{"formula": "Ta3Al2C", "sg": "P4132", "case": "interstitial C", "xc": "DFT (r2SCAN)", "binding energy of a single interstitial C atom [eV]": -2.13, "relaxation volume of one C interstitial [Å3]": 6.5, "change in total magnetic moment of the cell on adding one C atom [μB]": 0.00}
{"formula": "aluminum silicide (Al₄Si)", "sg": "I4/m", "case": "C interstitial (Cᵢ)", "xc": "DFT (r2SCAN)", "binding energy of a single interstitial C atom [eV]": -1.42, "relaxation volume of one C interstitial [Å3]": 11.9, "change in total magnetic moment of the cell on adding one C atom [μB]": 0.00}
{"formula": "intermetallic Ca₄Pd₃Cu", "sg": "Pmm2", "case": "C interstitial (Cᵢ)", "xc": "DFT (r2SCAN)", "binding energy of a single interstitial C atom [eV]": -1.78, "relaxation volume of one C interstitial [Å3]": 0.5, "change in total magnetic moment of the cell on adding one C atom [μB]": 0.00}
{"formula": "intermetallic Pd₆Al₅", "sg": "Immm", "case": "C interstitial (Cᵢ)", "xc": "DFT (r2SCAN)", "remark": "sensitive to the k-mesh, with the framework broken", "binding energy of a single interstitial C atom [eV]": -2.79}
{"formula": "Ti3MoC3", "sg": "Cmcm", "case": "interstitial C", "xc": "DFT (r2SCAN)", "binding energy of a single interstitial C atom [eV]": 1.08, "relaxation volume of one C interstitial [Å3]": 3.5, "change in total magnetic moment of the cell on adding one C atom [μB]": 0.00}
{"formula": "Zr7N8", "sg": "P-1", "case": "interstitial C", "xc": "DFT (r2SCAN)", "binding energy of a single interstitial C atom [eV]": -3.36, "relaxation volume of one C interstitial [Å3]": 7.3, "change in total magnetic moment of the cell on adding one C atom [μB]": 0.00}
{"formula": "Ta3GaC", "sg": "Cmcm", "case": "interstitial C", "xc": "DFT (r2SCAN)", "binding energy of a single interstitial C atom [eV]": -1.43, "relaxation volume of one C interstitial [Å3]": 8.4, "change in total magnetic moment of the cell on adding one C atom [μB]": 0.00}
{"formula": "Ta6Al7", "sg": "R-3m", "case": "interstitial C", "xc": "DFT (r2SCAN)", "binding energy of a single interstitial C atom [eV]": -0.99, "relaxation volume of one C interstitial [Å3]": 9.6, "change in total magnetic moment of the cell on adding one C atom [μB]": 0.00}
{"formula": "Ag4Zn3Al2", "sg": "P-1", "case": "interstitial C", "xc": "DFT (r2SCAN)", "binding energy of a single interstitial C atom [eV]": -2.72, "relaxation volume of one C interstitial [Å3]": 10.5, "change in total magnetic moment of the cell on adding one C atom [μB]": 0.00}
{"formula": "D03 W₃Ta", "case": "C interstitial (Cᵢ)", "xc": "DFT (r2SCAN)", "binding energy of a single interstitial C atom [eV]": -0.97, "relaxation volume of one C interstitial [Å3]": 8.6, "change in total magnetic moment of the cell on adding one C atom [μB]": 0.00}
{"formula": "ordered CdTe₀.₂₅Se₀.₇₅", "sg": "P-43m", "case": "C interstitial (Cᵢ)", "xc": "r2SCAN+rVV10", "binding energy of a single interstitial C atom [eV]": -4.98, "relaxation volume of one C interstitial [Å3]": 15.5, "change in total magnetic moment of the cell on adding one C atom [μB]": 2}
{"formula": "Cu₃SbTe₄", "sg": "I-42m", "case": "C interstitial (Cᵢ)", "xc": "r2SCAN+rVV10", "binding energy of a single interstitial C atom [eV]": -3.74, "relaxation volume of one C interstitial [Å3]": 4.8, "change in total magnetic moment of the cell on adding one C atom [μB]": 0.00}
{"formula": "Heusler SnMnCo₂", "case": "C interstitial (Cᵢ)", "xc": "DFT (r2SCAN)", "remark": "sensitive to the k-mesh", "binding energy of a single interstitial C atom [eV]": -1.87}
{"formula": "lanthanum nickel oxide (La₁₅Ni₈O₃₂)", "sg": "Cm", "case": "C interstitial (Cᵢ)", "xc": "DFT (r2SCAN)", "binding energy of a single interstitial C atom [eV]": -0.13, "relaxation volume of one C interstitial [Å3]": 40.0, "change in total magnetic moment of the cell on adding one C atom [μB]": 4}
{"formula": "cobalt silicide (CoSi₄)", "sg": "I4/mmm", "case": "C interstitial (Cᵢ)", "xc": "DFT (r2SCAN)", "binding energy of a single interstitial C atom [eV]": -2.18, "relaxation volume of one C interstitial [Å3]": 10.0, "change in total magnetic moment of the cell on adding one C atom [μB]": 0.00}
{"formula": "intermetallic Fe₉Co₇", "sg": "Pm-3m", "case": "C interstitial (Cᵢ)", "xc": "DFT (r2SCAN)", "binding energy of a single interstitial C atom [eV]": -2.18, "relaxation volume of one C interstitial [Å3]": 7.7, "change in total magnetic moment of the cell on adding one C atom [μB]": -1.47}